Computed values

compound, functional, result
Ga2AsP(100) (P-4m2) [zincblende (110)] deposited on Ba2PCl(10-14) (R-3m), r2SCAN+rVV10 with HSE06 band edges, valence band offset of Ga2AsP with respect to Ba2PCl 0.317 eV; conduction band offset of Ga2AsP with respect to Ba2PCl 0.262 eV
Sb2Te3(0001) (R-3m) deposited on ZnS(110) (F-43m), r2SCAN+rVV10 with HSE06 band edges, valence band offset of Sb2Te3 with respect to ZnS 1.63 eV; conduction band offset of Sb2Te3 with respect to ZnS -1.56 eV
AlInP2(100) (P-4m2) [zincblende (110)] deposited on RuSe2(100) (Pa-3), r2SCAN+rVV10 with HSE06 band edges, valence band offset of AlInP2 with respect to RuSe2 0.180 eV; conduction band offset of AlInP2 with respect to RuSe2 1.14 eV
"ZnO(11-20) (P63mc) deposited on CaF2(110) (Fm-3m), coincidence cell 3", r2SCAN+rVV10 with HSE06 band edges, valence band offset of ZnO with respect to CaF2 2.73 eV; conduction band offset of ZnO with respect to CaF2 -4.24 eV